formula, symmetry, method, remark, alloy formation enthalpy from the P4/nmm parent compounds RbMgSb and AgMgSb [meV per atom]
RbAgMg2Sb2, P4mm, revTPSS, doubtful: it includes the strain energy of another functional's geometry, 46.30
Rb3AgMg4Sb4, I4mm, MS-B86bl, doubtful: the cell and its end members may not have kept one structure, 32.81